Simulation summary

Ti diffusion along the coincidence interface of Ru(0001) with N-terminated TiN(111), commensurate 16:13 interface supercell, rotated 13.9°, TiN strained 0.3%/0.3% / DFT (PBEsol) (remark: the same calculation in r2SCAN missed its lab check; an idealized interface) / Em of the substitutional Ti–Ru vacancy pair along [21̄1̄0]: 2.86 eV / Em of the substitutional Ti–Ru vacancy pair along [011̄0]: 2.86 eV